{"compound": "gas-phase reaction TeH(NHMe) → Te + MeNH2", "method": "PBE0-D3(BJ)", "imaginary frequency of the transition state (absolute value) [cm-1]": 1500, "dTS(Te-H), breaking bond [angstrom]": 1.743, "dTS(Te-N), breaking bond [angstrom]": 2.164, "r‡(N···H), forming [angstrom]": 1.512}
{"compound": "the gas-phase reaction Mo(OMe)5 → MoH(OMe)4 + HCHO", "method": "PBE0-D3(BJ)", "imaginary frequency of the transition state (absolute value) [cm-1]": 293, "dTS(C-H), breaking bond [angstrom]": 2.156, "dTS(Mo-O), breaking bond [angstrom]": 2.361, "r‡(Mo···H), forming [angstrom]": 1.741}
{"compound": "the gas-phase reaction Al(N(CH3)2)2(Me-amd) → AlH(N(CH3)2)(Me-amd) + CH3NCH2", "system": "Me-amd: N,N'-dimethylacetamidinate", "method": "PBE0-D3(BJ)", "imaginary frequency of the transition state (magnitude) [cm-1]": 408, "dTS(C-H), breaking bond [angstrom]": 1.786, "dTS(Al-N), breaking bond [angstrom]": 2.131, "d(Al–H) at the transition state for the incipient bond [angstrom]": 1.71}
{"compound": "gas-phase reaction Y(OEt)3 → Y(OH)(OEt)2 + C2H4", "method": "PBE0-D3(BJ)", "imaginary frequency of the transition state (absolute value) [cm-1]": 1480, "dTS(C-H), breaking bond [angstrom]": 1.595, "dTS(O-C), breaking bond [angstrom]": 1.654, "r‡(O···H), forming [angstrom]": 1.121}
{"compound": "gas-phase reaction InH2(iBu) → InH3 + Me2C=CH2", "method": "PBE0-D3(BJ)", "imaginary frequency of the transition state (absolute value) [cm-1]": 851, "dTS(C-H), breaking bond [angstrom]": 1.687, "dTS(In-C), breaking bond [angstrom]": 2.337, "r‡(In···H), forming [angstrom]": 1.854}
{"compound": "the gas-phase reaction Fe(iPr-amd)2 + NH3 → Fe(NH2)(iPr-amd) + HiPr-amd", "system": "iPr-amd: N,N'-diisopropylacetamidinato", "method": "PBE0-D3(BJ)", "imaginary frequency of the transition state (absolute value) [cm-1]": 1103, "dTS(N-H), breaking bond [angstrom]": 1.313, "dTS(Fe-N), breaking bond [angstrom]": 2.986, "r‡(N···H), forming [angstrom]": 1.272, "r‡(Fe···N), forming [angstrom]": 2.011}
{"compound": "gas-phase reaction MoO2HCl → MoO2 + HCl", "method": "PBE0-D3(BJ)", "imaginary frequency of the transition state (absolute value) [cm-1]": 499, "dTS(Mo-H), breaking bond [angstrom]": 2.482, "dTS(Mo-Cl), breaking bond [angstrom]": 2.539, "r‡(Cl···H), forming [angstrom]": 1.320}
{"compound": "gas-phase reaction SiH2(NMe2)2 + NH3 → SiH2(NH2)(NMe2) + HNMe2", "method": "PBE0-D3(BJ)", "imaginary frequency of the transition state (absolute value) [cm-1]": 1298, "dTS(N-H), breaking bond [angstrom]": 1.340, "dTS(Si-N), breaking bond [angstrom]": 1.889, "r‡(N···H), forming [angstrom]": 1.254, "r‡(Si···N), forming [angstrom]": 2.017}
{"compound": "gas-phase reaction VO(OiPr)3 + H2O → VO(OH)(OiPr)2 + iPrOH", "method": "PBE0-D3(BJ)", "imaginary frequency of the transition state (absolute value) [cm-1]": 870, "dTS(O-H), breaking bond [angstrom]": 1.234, "dTS(V-O), breaking bond [angstrom]": 2.016, "r‡(O···H), forming [angstrom]": 1.158, "r‡(V···O), forming [angstrom]": 2.047}
{"compound": "gas-phase reaction AlMe2(OiPr) → AlHMe2 + Me2CO", "method": "PBE0-D3(BJ)", "imaginary frequency of the transition state (absolute value) [cm-1]": 186, "dTS(C-H), breaking bond [angstrom]": 2.179, "dTS(Al-O), breaking bond [angstrom]": 1.965, "r‡(Al···H), forming [angstrom]": 1.652}
{"compound": "gas-phase reaction Si(nPr)(OMe)3 + H2O → Si(nPr)(OH)(OMe)2 + MeOH", "method": "PBE0-D3(BJ)", "imaginary frequency of the transition state (absolute value) [cm-1]": 758, "dTS(O-H), breaking bond [angstrom]": 1.296, "dTS(Si-O), breaking bond [angstrom]": 1.867, "r‡(O···H), forming [angstrom]": 1.117, "r‡(Si···O), forming [angstrom]": 1.880}
{"compound": "gas-phase reaction V(NEt2)4 → VH(NEt2)3 + EtN=CHMe", "method": "PBE0-D3(BJ)", "imaginary frequency of the transition state (absolute value) [cm-1]": 193, "dTS(C-H), breaking bond [angstrom]": 1.884, "dTS(V-N), breaking bond [angstrom]": 2.434, "r‡(V···H), forming [angstrom]": 1.716}
{"compound": "gas-phase reaction BiCl3 + HF → BiFCl2 + HCl", "method": "PBE0-D3(BJ)", "imaginary frequency of the transition state (absolute value) [cm-1]": 262, "dTS(F-H), breaking bond [angstrom]": 1.120, "dTS(Bi-Cl), breaking bond [angstrom]": 2.862, "r‡(Cl···H), forming [angstrom]": 1.578, "r‡(Bi···F), forming [angstrom]": 2.215}
{"compound": "gas-phase reaction Mo(NtBu)2(StBu)2 → Mo(NtBu)2(SH)(StBu) + Me2C=CH2", "method": "ωB97M-V", "imaginary frequency of the transition state (absolute value) [cm-1]": 259, "dTS(C-H), breaking bond [angstrom]": 1.155, "dTS(S-C), breaking bond [angstrom]": 3.339, "r‡(S···H), forming [angstrom]": 2.212}
{"compound": "the gas-phase reaction WBr5 + H2 → WHBr4 + HBr", "method": "ωB97M-V", "remark": "spin-orbit coupling is treated only roughly", "imaginary frequency of the transition state (absolute value) [cm-1]": 316, "TS H-H distance (bond cleaved) [angstrom]": 0.991, "dTS(W-Br), breaking bond [angstrom]": 2.807, "r‡(Br···H), forming [angstrom]": 1.678, "r‡(W···H), forming [angstrom]": 1.788}
{"compound": "the gas-phase reaction CuCp + H2O → Cu(OH) + CpH", "method": "PBE0-D3(BJ)", "imaginary frequency of the transition state (absolute value) [cm-1]": 1124, "dTS(O-H), breaking bond [angstrom]": 1.396, "dTS(Cu-C), breaking bond [angstrom]": 2.671, "r‡(C···H), forming [angstrom]": 1.312, "r‡(Cu···O), forming [angstrom]": 1.903}
{"compound": "gas-phase reaction BH2(NEtMe) → BH + HNEtMe", "method": "PBE0-D3(BJ)", "imaginary frequency of the transition state (absolute value) [cm-1]": 1417, "dTS(B-H), breaking bond [angstrom]": 1.463, "dTS(B-N), breaking bond [angstrom]": 1.520, "r‡(N···H), forming [angstrom]": 1.180}
{"compound": "gas-phase reaction Y(OMe)3 + H2O → Y(OH)(OMe)2 + MeOH", "method": "PBE0-D3(BJ)", "imaginary frequency of the transition state (absolute value) [cm-1]": 802, "dTS(O-H), breaking bond [angstrom]": 1.208, "dTS(Y-O), breaking bond [angstrom]": 2.232, "r‡(O···H), forming [angstrom]": 1.219, "r‡(Y···O), forming [angstrom]": 2.268}
{"compound": "gas-phase reaction SiH3OCH(CH3)2 → CH3CHCH2 + SiH3OH", "method": "PBE0-D3(BJ)", "imaginary frequency of the transition state (magnitude) [cm-1]": 1535, "dTS(C-H), breaking bond [angstrom]": 1.278, "dTS(C-O), breaking bond [angstrom]": 2.087, "d(O–H) at the transition state for the incipient bond [angstrom]": 1.384}
{"compound": "gas-phase reaction Co(tmeda)Cl2 → Co(CH3N(CH2)CH2CH2N(CH3)CH3)Cl + HCl", "system": "tmeda: tetramethylethylenediamine", "method": "ωB97M-V", "remark": "a bond opens before this saddle, over an unknown barrier", "imaginary frequency of the transition state (magnitude) [cm-1]": 132, "dTS(C-H), breaking bond [angstrom]": 1.781, "dTS(Co-Cl), breaking bond [angstrom]": 3.14, "d(Cl–H) at the transition state for the incipient bond [angstrom]": 1.387}
{"compound": "gas-phase reaction ZnH(OtBu) → Zn + tBuOH", "method": "PBE0-D3(BJ)", "imaginary frequency of the transition state (absolute value) [cm-1]": 1094, "dTS(Zn-H), breaking bond [angstrom]": 1.613, "dTS(Zn-O), breaking bond [angstrom]": 1.928, "r‡(O···H), forming [angstrom]": 1.665}
{"compound": "gas-phase reaction Al(CH3CH(CH3)O)I2 → Al(CH3)I2 + CH3CHO", "method": "PBE0-D3(BJ)", "imaginary frequency of the transition state (magnitude) [cm-1]": 302, "TS bond distance of the cleaving C–C bond [angstrom]": 2.255, "dTS(Al-O), breaking bond [angstrom]": 1.818, "d(Al–C) at the transition state for the incipient bond [angstrom]": 2.06}
{"compound": "gas-phase reaction InEt3 + H2O → InEt2(OH) + C2H6", "method": "PBE0-D3(BJ)", "imaginary frequency of the transition state (absolute value) [cm-1]": 1311, "dTS(O-H), breaking bond [angstrom]": 1.212, "dTS(In-C), breaking bond [angstrom]": 2.449, "r‡(C···H), forming [angstrom]": 1.449, "r‡(In···O), forming [angstrom]": 2.238}
{"compound": "gas-phase reaction NbH5 + H2O → NbH4(OH) + H2", "method": "ωB97M-V", "imaginary frequency of the transition state (absolute value) [cm-1]": 1169, "dTS(O-H), breaking bond [angstrom]": 1.164, "dTS(Nb-H), breaking bond [angstrom]": 1.843, "rTS(H-H, forming) [angstrom]": 1.132, "r‡(Nb···O), forming [angstrom]": 2.121}